LiHS (Pmc21) / PBE+D3(BJ) / ΔEf: -0.85 eV atom⁻¹ [experiment: LiHS (phase not stated): formation enthalpy = -60.1 kcal/mol (298 K)]
BaScGa8 (C2/m) / optB88-vdW (remark: doubtful: it includes the strain energy of another functional's geometry) / ΔEf: -0.34 eV atom⁻¹
W2S3Se (P-6m2), P-6m2 order with 20% unlike pairs / rev-vdW-DF2 (remark: doubtful: it includes the strain energy of another functional's geometry) / ΔEf: -0.91 eV atom⁻¹
Ag3Sn4 (Amm2) / PBE / ΔEf: 0.06 eV atom⁻¹